Calculated properties

Bi2 Te1 (P4/nmm, No. 129) by LDA (remark: doubtful: it includes the strain energy of another functional's geometry) => E_f 0.10 eV atom⁻¹
Ba2 O6 Sn1 Ta1 (P4/mmm, No. 123) by MACE-MPA-0 (machine-learned potential) => E_f -2.71 eV atom⁻¹
ordered HgS₀.₂Se₀.₆Te₀.₂ (Imm2, No. 44) by PBE => E_f -0.18 eV atom⁻¹
P1 Sb1 Sc1 V1 (P6₃mc, No. 186) by PET-MAD-S 1.6 (machine-learned potential) => E_f -0.87 eV atom⁻¹
C5 Ge3 (P4̄3m, No. 215) by PBE => E_f 0.72 eV atom⁻¹
Mg2SSe (P-4m2) by PBEsol => E_f -1.31 eV atom⁻¹
Cd1 Co3 N1 (Pm3̄m, No. 221), FM by PBEsol => E_f -0.07 eV atom⁻¹
Fe2 Ni5 Rh1 (Pmmm, No. 47) by SevenNet-0 (machine-learned potential) => E_f -0.01 eV atom⁻¹
I1 In1 Te1 (P2₁/c, No. 14) by PBE+D4 (remark: doubtful: it includes the strain energy of another functional's geometry) => E_f -0.53 eV atom⁻¹
Co4 Nb1 W1 (F4̄3m, No. 216) by AM05 (remark: doubtful: it includes the strain energy of another functional's geometry) => E_f -0.13 eV atom⁻¹
Hg1 V1 Zr1 (I4mm, No. 107) by PET-OMat-S (machine-learned potential) => E_f 0.17 eV atom⁻¹
Cu1 Ir1 (R3̄m, No. 166), relaxed from C2/m by PET-OMat-S (machine-learned potential) => E_f 0.09 eV atom⁻¹
Ag1 In1 Li2 (Fm3̄m, No. 225) by rVV10 => E_f -0.27 eV atom⁻¹
Al2 As5 B1 Ga1 Sb1 (R3m, No. 160) by r2SCAN => E_f -0.10 eV atom⁻¹
ordered Hf₀.₅Ti₀.₅N (P4/mmm, No. 123) by LDA => E_f -2.17 eV atom⁻¹
MgZnO2 (P3m1), P3m1 order with 33% unlike pairs by optB88-vdW => E_f -2.36 eV atom⁻¹
Hf2 Se8 Sn1 Zr1 (R3m, No. 160) by r2SCAN (remark: doubtful: it includes the strain energy of another functional's geometry) => E_f -0.92 eV atom⁻¹
Hf2 O6 Zr1 (P3̄m1, No. 164) by PW91 (remark: doubtful: it includes the strain energy of another functional's geometry) => E_f -3.55 eV atom⁻¹
ordered CdSe₀.₂₅Te₀.₇₅ (P4̄m2, No. 115) by PET-OMAD-S (machine-learned potential) => E_f -0.42 eV atom⁻¹
Al1 C2 V3 (P6₃/mmc, No. 194) by PET-OMat-S (machine-learned potential) => E_f -0.55 eV atom⁻¹
Fe2CoNi (P4/mmm) by rSCAN => E_f -0.09 eV atom⁻¹
orthorhombic perovskite MgTiO₃ (Pnma, No. 62) by LDA (remark: doubtful: it includes the strain energy of another functional's geometry) => E_f -3.17 eV atom⁻¹ [lab value: MgTiO3 (geikelite, R-3): formation enthalpy -1572.8 kJ/mol (298.15 K)]
Nb3 O8 Ti1 (P4̄3m, No. 215) by rSCAN (remark: doubtful: it includes the strain energy of another functional's geometry) => E_f -2.73 eV atom⁻¹
Cs1 Ge1 I3 (R3m, No. 160) by LDA (remark: doubtful) => E_f -1.19 eV atom⁻¹
Co1 Er1 Ge2 Tb2 (Pnma, No. 62) by PBE => E_f -0.72 eV atom⁻¹
NaCl-type SnAs by PET-MAD-S 1.6 (machine-learned potential) => E_f -0.04 eV atom⁻¹
ordered Sc₀.₅In₀.₅N (C2/m, No. 12) by PBE (remark: doubtful: it includes the strain energy of another functional's geometry) => E_f -0.73 eV atom⁻¹
N3 Ta2 W1 (P6̄2m, No. 189) by MACE-MPA-0 (machine-learned potential) => E_f -0.79 eV atom⁻¹
NaAlHf2O6 (P4/mmm) by MACE-MPA-0 (machine-learned potential) => E_f -2.55 eV atom⁻¹
Hf1 O6 Sn1 Sr2 (P4/mmm, No. 123) by SevenNet-0 (machine-learned potential) => E_f -2.83 eV atom⁻¹
Re1 S4 W1 (P6̄m2, No. 187) by PBE+D3(BJ) => E_f -0.65 eV atom⁻¹
Cd3 Se1 Te2 (P6₃mc, No. 186) by PET-OMAD-S+D3(BJ) (machine-learned potential) => E_f -0.32 eV atom⁻¹